First-principles data

## Hf4GeC2Bi in P-6m2
DFT (PBEsol) results
average volume per atom: 16.6 Å^3/atom

## ZrWGe in Pnma, neutral He interstitial, 24-atom cell
MS1 results
density of states N(E) averaged over approximately EF ± 0.4 eV: 0.418 states/eV per atom